interstitial oxygen near the interface between amorphous ZrO$_{2}$ and the underlying amorphous Al$_{2}$O$_{3}$, d = 5.1 Å from interface 2 into a-Al$_{2}$O$_{3}$, bonding: 2 O (q = +2), 3 Al (q = -2) by hybrid DFT (HSE06) (remark: one site in one model; the defect moves or rebonds away from this site; its depth differs with its charge; this method missed its lab check) → transition level above valence band of amorphous ZrO2 (+2/0) 1.13 eV, transition level below conduction band of amorphous ZrO2 (+2/0) 3.93 eV, transition level above valence band of amorphous Al2O3 (+2/0) 0.83 eV, transition level below conduction band of amorphous Al2O3 (+2/0) 4.61 eV
interstitial oxygen near the interface between amorphous ZrO$_{2}$ and the underlying amorphous SiO$_{2}$, within amorphous ZrO$_{2}$, 0.6 Å off interface 1, attached to 2 O in charge state q = +2, to 2 Si and 1 Zr in charge state q = -2 by DFT (r2SCAN) (remark: one site in one model; a metastable level in HSE06; includes a wider rearrangement of the stack; the defect moves or rebonds away from this site; not converged with the cell's size; an unsure charge correction; its depth differs with its charge; the same calculation in HSE06 missed its lab check) → transition level above valence band of amorphous ZrO2 (-1/-2) 0.10 eV